Calculated properties

- first transition state in the aqueous cleavage of the Si-N bond of SiF2-NH in the ring SiF2NH(SiH2NH)3 (a cluster model of silicon nitride) by F⁻, 3 further explicit waters, etchant at 1 mol/L, associative path; at this point: Si-O forms and H transfer: ωB97M-V/SMD//B3LYP-D4 Wiberg bond index of the Si–N bond to the leaving group 0.79, intrinsic atomic orbital (IAO) charge on the Si center 1.90 e, IAO charge q(N) of the leaving atom -1.19 e, Wiberg bond index of the forming Si–O bond 0.20
- second transition state of the wet acid etch step breaking the Si-N bond of the silicon nitride cluster SiF3-N(SiH3)2 with H3O⁺ in water, 1 further explicit water, etchant at 1 mol/L, associative path; at this point: H transfer: ωB97M-V/SMD//B3LYP-D4 Wiberg bond index of the Si–N bond to the leaving group 0.68, intrinsic atomic orbital (IAO) charge on the Si center 2.01 e, IAO charge q(N) of the leaving atom -1.25 e
- third transition state in the aqueous cleavage of the Si-N bond of Si(OH)-NH at a corner of the cage Si4(NH)6, whose other corners bear H (a cluster model of silicon nitride) by H3PO4, 3 further explicit waters, etchant at 1 mol/L, associative path; at this point: Si-N breaks: ωB97M-V/SMD//B3LYP-D4 Wiberg bond index of the Si–N bond to the leaving group 0.20, intrinsic atomic orbital (IAO) charge on the Si center 1.81 e, IAO charge q(N) of the leaving atom -0.99 e
- first intermediate on the Si–N cleavage pathway for OH⁻ attack on the SiN_x model cluster Si(OH)3-NHSiH3 in water, 2 further explicit waters, etchant at 1 mol/L, associative path; at this point: adduct: ωB97M-V/SMD//B3LYP-D4 Wiberg bond index of the Si–N bond to the leaving group 0.72, intrinsic atomic orbital (IAO) charge on the Si center 1.82 e, IAO charge q(N) of the leaving atom -1.19 e
- intermediate in the aqueous cleavage of the Si-N bond of Si(OH)3-NHSiH3 (a cluster model of silicon nitride) by water, 2 further explicit waters, in pure water, associative path; at this point: adduct: ωB97M-V/SMD//B3LYP-D4 Wiberg bond index of the Si–N bond to the leaving group 0.38, intrinsic atomic orbital (IAO) charge on the Si center 1.86 e, IAO charge q(N) of the leaving atom -0.94 e
- third transition state in the aqueous cleavage of the Si-N bond of Si(NH2)2-NH in the ring Si(NH2)2NH(SiH2NH) (a cluster model of silicon nitride) by water (helped by H3PO4), 3 further explicit waters, etchant at 1 mol/L, associative path; at this point: H transfer: ωB97M-V/SMD//B3LYP-D4 Wiberg bond index of the Si–N bond to the leaving group 0.60, intrinsic atomic orbital (IAO) charge on the Si center 1.73 e, IAO charge q(N) of the leaving atom -1.17 e
- second intermediate in the cleavage of the Si–N bond of the SiCN cluster model Si(CH3)2(NH2)-NHSiH3 by H2PO4⁻ in aqueous solution, 3 further explicit waters, etchant at 1 mol/L, associative path; at this point: adduct: ωB97M-V/SMD//B3LYP-D4 Wiberg bond index of the Si–N bond to the leaving group 0.36, intrinsic atomic orbital (IAO) charge on the Si center 1.59 e, IAO charge q(N) of the leaving atom -0.94 e, Si-O WBO (newly formed bond) 0.70
- third intermediate in the aqueous cleavage of the Si-N bond of Si(NH2)F2-N(SiH3)2 (a cluster model of silicon nitride) by F⁻ with NH4⁺, 3 further explicit waters, etchant at 1 mol/L, its parts already together, associative path; at this point: adduct: ωB97M-V/SMD//B3LYP-D4 Wiberg bond index of the Si–N bond to the leaving group 0.58, intrinsic atomic orbital (IAO) charge on the Si center 1.88 e, IAO charge q(N) of the leaving atom -1.33 e, Si-O WBO (newly formed bond) 0.55
- second intermediate in the aqueous cleavage of the Si-N bond of Si(NHSiH3)2(NH2)-NHSiH3 (a cluster model of silicon nitride) by OH⁻ with N(CH3)4⁺, 3 further explicit waters, etchant at 1 mol/L, its parts already together, associative path; at this point: adduct: ωB97M-V/SMD//B3LYP-D4 Wiberg bond index of the Si–N bond to the leaving group 0.34, intrinsic atomic orbital (IAO) charge on the Si center 1.70 e, IAO charge q(N) of the leaving atom -0.96 e, Si-O WBO (newly formed bond) 0.57
- transition state of the second step of aqueous silicon–nitrogen bond cleavage by HF in the silicon nitride model compound Si(OH)3–NHSiH3, 4 further explicit waters, etchant at 1 mol/L, associative path; at this point: Si-N breaks: ωB97M-V/SMD//B3LYP-D4 Wiberg bond index of the Si–N bond to the leaving group 0.11, intrinsic atomic orbital (IAO) charge on the Si center 1.96 e, IAO charge q(N) of the leaving atom -1.00 e
- the third intermediate in the aqueous cleavage of the Si-N bond of Si(NH2)F2-NHSiH3 (a cluster model of silicon nitride) by HF2⁻ with NH4⁺, 3 further explicit waters, etchant at 1 mol/L, its parts already together, associative path; at this point: adduct: ωB97M-V/SMD//B3LYP-D4 Wiberg bond index of the Si–N bond to the leaving group 0.66, intrinsic atomic orbital (IAO) charge on the Si center 1.90 e, IAO charge q(N) of the leaving atom -1.21 e, Si-O WBO (newly formed bond) 0.45
- IM2 along the aqueous-phase pathway for Si–N bond breaking by the H2PO4⁻ anion in the Si(NHSiH3)2(NH2)-NHSiH3 cluster model of silicon nitride, 3 further explicit waters, etchant at 1 mol/L, associative path; at this point: adduct: ωB97M-V/SMD//B3LYP-D4 Wiberg bond index of the Si–N bond to the leaving group 0.41, intrinsic atomic orbital (IAO) charge on the Si center 1.73 e, IAO charge q(N) of the leaving atom -0.94 e, Si-O WBO (newly formed bond) 0.70